Simulation summary

At the PBE0-D3(BJ) level, the gas-phase reaction GaMe2(NEt2) → GaMe(NEt2) + Me shows a Ga-C bond length to the leaving ligand in the reactant of 1.957 Å, a total Wiberg-Mayer bond order to the dissociating ligand of 0.89, a k_rel (relaxed force constant) of the bond undergoing dissociation of 234 N/m, a Q_Bader(L), L = leaving ligand, reactant geometry of -0.42 e and an unrelaxed electronic dissociation energy of 363 kJ mol⁻¹.

According to r2SCAN+rVV10, SiH3(NEt2) adsorbed on bare monoclinic HfO2(-111) (adsorbed as the whole molecule, 0.76 per square nanometre) has a sum of the net atomic Bader charges over the adsorbate of 0.19 e and an adsorption-induced vacuum level shift of -0.33 eV.

At the DD-RSH-CAM + a hydrogenic model with r2SCAN's band mass level, the Te_P defect in zinc-blende InP (remark: this method missed its lab check) shows a donor level (+/0) above Ev of 1.45 eV and a donor level (+/0) below Ec of 0.00 eV. As measured, InP (F-43m) has a defect level below the conduction band of 8 meV (for Te, donor) and a defect level below the conduction band of 7 meV, or 0.007 eV (for Te, donor).

At the r2SCAN+rVV10//rev-vdW-DF2 level, the reaction SiHBr2* → SiHBr* + Br* on Si-terminated C49-TiSi2(021) (axes a < c < b) (remark: not checked against measurements) shows a reaction energy with each species adsorbed separately of -0.69 eV.

At the ωB97M-V/SMD//B3LYP-D4 level, the third transition state in the aqueous cleavage of the Si-N bond of SiF3-N(SiH3)2 (a cluster model of silicon nitride) by NH2OH (by its O) (3 further explicit waters, etchant at 1 mol/L, associative path; at this point: Si-O forms) shows a WBI(Si–N_leaving) of 0.44, an IAO atomic charge at the Si centre of 1.97 e, a leaving N atom charge (IAO) of -1.10 e and a WBI(Si–O, forming) of 0.10.

At the RPBE//rev-vdW-DF2 level, the reaction Cu(acac)* + H* → Cu* + Hacac* on Cu(111) (Hacac: acetylacetone (enol), acac: acetylacetonate) (remark: this method puts whole depositions too far uphill) shows a reaction energy with each species adsorbed separately of 0.54 eV.

According to rev-vdW-DF2, the WBr(a) → W(a) + Br(a) dissociation step on the W(110) facet (remark: this method puts whole depositions too far uphill) has a reaction energy with each species adsorbed separately of -0.19 eV.

At the ωB97X-D3(BJ) level, gaseous WO2(CH3O)Cl shows a permanent electric dipole moment (μ) of 4.02 D.

According to DFT-r2SCAN, Zr5Pt3 (space group P6_3/mcm) (after r2SCAN structural relaxation) has a G/A (ballistic) across (0001) of 0.547 ×10¹⁵ S/m², a G/A (ballistic) across (10-10) of 0.278 ×10¹⁵ S/m², a G/A (ballistic) across (11-20) of 0.280 ×10¹⁵ S/m² and a G/A (ballistic) across (10-11) of 0.492 ×10¹⁵ S/m².

At the DD-PBE0 on HSE06 geometries level, interstitial F in bixbyite In2O3 (space group Ia-3) (charge 0, spin 1/2, about C1 symmetry, nucleus: O with 4 In at 2.14 to 2.23 Å, 2.67 Å from the atom with the most spin) shows an isotropic hyperfine interaction with the oxygen-17 nucleus of -10.9 MHz, an electron–nuclear dipolar coupling constant T for ¹⁷O (A∥ = A_iso + 2T) of -11.1 MHz, a ¹⁷O NQCC of 0.98 MHz and an integrated spin magnetization in the atom's Voronoi volume of 0.061 electrons.

At the PBE0-D3(BJ) level, the gas-phase reaction Ir(iPr-amd)(CO)2 + H2 → IrH(CO)2 + HiPr-amd (iPr-amd: N,N'-diisopropylacetamidinato) (remark: not checked against measurements) shows a reaction enthalpy ΔHr at T = 298 K of 178.8 kJ mol⁻¹ and a reaction entropy at 298 K and 1 bar of 78 J/(mol K).

According to DFT-r2SCAN, the (111) surface plane of TiN (space group Fm-3m) (17.1 Å thick slab, stepped cut, 5.98 × 5.98 Å surface cell, γ = 60°, N atom 0.90 Å below the topmost atom on one of the two faces) (remark: r2SCAN probably overstates the clean faces' magnetism) has a Bader charge of -1.60 e and a d_min(N-Ti) of 1.862 Å.

According to r2SCAN+rVV10, the reaction Si (adatom) + Al (top layer) → Si (top layer) + Al (adatom) (an adatom's exchange into the top layer) on unpassivated clean AlAs(110) surface (slab model with a 1.36 nm² lateral cell) (remark: not checked against measurements) has an energy change of the reaction of 0.01 eV.

At the r2SCAN-D4//ωB97X-D3(BJ) level, the gas-phase dissociative electron attachment e⁻ + Si(CH2SiMe3)Cl3 → SiCl3⁻ + CH2SiMe3 (remark: not checked against measurements) shows a thermochemical onset at 0 K of 1.02 eV.

At the r2SCAN on r2SCAN+rVV10 geometries level, an O atom (in a molecule with no bond to the surface; bonded to Ru; one of 4 alike) of intact adsorbed RuO4 on amorphous Al2O3 surface with OH at an areal density of 7.2 nm⁻² (surface concentration Γ = 0.90 nm⁻²) (remark: one small patch, and a learned potential made the glass; the surface is metastable, as it has a lower form) shows a ground-state partial charge on O from Bader analysis of -0.56 e and an initial-state O 1s CLS range over like atoms (max − min) of 0.11 eV.

At the r2SCAN+rVV10 level, B-substituted wurtzite Al0.67Sc0.33N (8.33% cation-site substitution) ((0001) film, in-plane biaxial strain -1%, a single quasi-random Al28Sc16B4N48 configuration) (remark: this method missed its lab check) shows an ε∞,⊥ of 5.11 and an ε∞ parallel to c of 5.32.